First-principles data

hydrogen interstitial (H_i) in amorphous In-Ge oxide with In:Ge = 5:1, 155-atom supercell, sample 6 by HISS (remark: a learned potential made the glass; the activation energy is too high, to judge by measurements on In-Ga-Zn oxides) → migration energy for long-range transport measured from the global-minimum site, charge state +1 1.28 eV
a-SnO2:H_i, 156-atom supercell, sample 4 by DD-PBE0 (remark: a learned potential made the glass; the activation energy is too high, to judge by measurements on In-Ga-Zn oxides) → migration energy for long-range transport measured from the global-minimum site, charge state +1 1.18 eV